First-principles data

Crystal & Space group & System & Theory & Substitutional energy [eV] \\
\hline
AlB$_{3}$P$_{2}$As$_{2}$ & #156 & Se replacing P (SeP) (site 1 of 2), 1/8 substitution & DFT-PBEsol & 1.70 \\